Calculated properties

Calculations on a Zn atom (bonded to 4 O; 3.99 Å from the defect) at interstitial H (charge +1; as a hydroxyl; nearest metals Ga at 2.5 Å, In at 2.6 Å, In at 2.7 Å, In at 2.9 Å and Ga at 2.9 Å) in amorphous InGaZnO4 with LAK on r2SCAN geometries (remark: such values missed their lab check; a learned potential made the glass; includes a lasting rearrangement of the glass) yield a quadrupole coupling C_Q of ⁶⁷Zn of 13.5 MHz.